rocksalt hafnium(IV) carbide (Fm-3m, #225) | r2SCAN (remark: doubtful: it includes the strain energy of another functional's geometry) | formation energy -1.14 eV/atom [measured: formation enthalpy -218.8 kJ/mol]